Calculated properties

At the LDA level, PdPt$_{6}$Fe (space group P4/mmm, No. 123) shows a magnetization M of 0.54 Bohr magnetons per atom. According to HSE06, La4Ni3PtO10 (space group P-1) (-1% biaxial strain in the (001) plane) has a magnetization M of 0.22 Bohr magnetons per atom. At the r²SCAN level, Ga$_{4}$Ni$_{5}$Mn (space group P4/mmm, No. 123) (at the lattice parameters of MnNi$_{5}$Al$_{4}$) shows a magnetization M of 0.44 Bohr magnetons per atom. At the GGA-PBEsol level, SnCoAu$_{2}$ (space group F-43m, No. 216) shows a magnetization M of 0.29 Bohr magnetons per atom.